We ran harmonic transition-state theory on RPBE//rev-vdW-DF2 on the reaction Ru(tmm)(CO)3* + O* → Ru(CO)3* + CH2C(CH2)CH2O* on Ru(0001) precovered with 10.1 O per nm² (1.59 nm² cell, tmm: trimethylenemethane) (remark: the barrier may be far too high, as the path may not begin at the reactant's lowest pose; the barrier may be too low, as DFT didn't follow the whole path; DFT didn't follow the whole path; may be too fast, as any rise to the separated fragments isn't counted) and found that its log10 of the site-normalized forward rate constant in s⁻¹ at unit coverages, 200 °C is -11.1, its log10 of the site-normalized forward rate constant in s⁻¹ at unit coverages, 300 °C is -6.9 and its log10 of the site-normalized forward rate constant in s⁻¹ at unit coverages, 400 °C is -4.0.